ordered KTe₀.₇₅Se₀.₂₅ in Pm, #6 / TASK / hole eff. mass (directional harmonic avg.): 0.719 mₑ / median photon energy hν for optical transitions: 5.829 eV
Ir₂FeZn in Fm-3m, #225 / PBEsol+DMFT / max. long-lived d moment (PM state): 2.778 Bohr magnetons / largest instantaneous d-shell moment m_inst: 2.956 Bohr magnetons
SnPt₆Ti in P4/mmm, #123 / r2SCAN / N(E) within ~0.2 eV of EF: 0.308 states/eV per atom / Hill shear modulus: 80.38 GPa / Young's modulus E in the Hill approximation: 216.4 GPa / elastic stiffness constant C11: 325.9 GPa / elastic stiffness constant C12: 195.9 GPa / elastic stiffness constant C13: 189.0 GPa
B₄SbAsP₂ in Pm, #6, +3% shear strain between [010] and [001] / AM05 (remark: doubtful: the gap is so narrow that the bands may be inverted) / hole eff. mass (directional harmonic avg.): 0.336 mₑ
Al₂Ni₄IrRuC in P4/mmm, #123, +2.4% uniaxial strain along [110] / r2SCAN / unit cell dimension a: 3.771 Å / c: 14.82 Å / mass per unit volume: 9.366 g/cm³ / average nearest-neighbor distance ⟨dNN⟩: 2.188 Å / shortest Ir–X distance (X in the first shell): 1.980 Å / largest Ir–ligand distance in the first coordination shell: 1.980 Å
AlRu₆Ti₅ in Immm, #71 / optB88-vdW / N(E) within ~0.4 eV of EF: 0.337 states/eV per atom
CdSiCl6 in R-3 / MS2 / average electron effective mass: 0.51 mₑ
NiGaSi2O6 in R3, R3 order with 23% unlike pairs / PBEsol (remark: doubtful: the cell isn't fully relaxed) / ΔEf: -1.9 eV per atom
CaMgPF in P4/nmm / LDA (remark: doubtful) / hole eff. mass (directional harmonic avg.): 0.666 mₑ
LaMn2Si2N in Cmmm, +0.5% uniaxial strain along [100] / PBEsol / mean atomic volume: 14 Å3/atom
Sc3TlC in Pm-3m / r2SCAN / bulk modulus: 104 GPa
SnPb₃Se₃Te in Amm2, #38 / AM05 / theoretical band gap: 0.0 eV
TiSi in Cmmm, +0.5% uniaxial strain along [001] / HSE06 / mean atomic volume: 14 Å3/atom
PtLa₄SeS₂ in Cmmm, #65 / r²SCAN+SOC / theoretical band gap: 0.0 eV
MgPb₂SSe₂ in I4mm, #107 / PET-OMAD-S (machine-learned potential) / mean atomic volume: 25 Å3/atom
SnC2N2Se2 in P-1, at 1 GPa / r²SCAN+rVV10 / mean atomic volume: 20 Å3/atom
Co₂S in Cmcm, #63 / PBEsol+DMFT / max. long-lived d moment (PM state): 0.360 Bohr magnetons / largest instantaneous d-shell moment m_inst: 1.518 Bohr magnetons / quasiparticle mass enhancement factor m*/mb: 1.692
Zn3STe2 in I212121 / PBEsol / ΔEf: -0.3 eV per atom
MnLa₂O₄ in I4/mmm, #139 / PBEsol / magnetization M: 0.5 μB/atom
Cu₇Rh in Fm-3m, #225, -2% biaxial strain in the (001) plane / r²SCAN+rVV10 / mean atomic volume: 12 Å3/atom
Mo₂AgLuO₈ in P-3m1, #164 / r2SCAN / mean atomic volume: 16 Å3/atom
Sr3NbN3 in Cmcm / TASK (remark: doubtful) / hole eff. mass (directional harmonic avg.): 1.531 mₑ
C6H12N4O8Si in P-1 / TPSSh / theoretical lowest direct band-gap energy E_dir: 4.440 eV
Be₃MgSe₄ in P-43m, #215, -1.5% biaxial strain in the (001) plane / PET-OMat-S (machine-learned potential) / E_strained − E_unstrained: 2.895 meV per atom / average in-plane stress (tensile positive): -1.599 GPa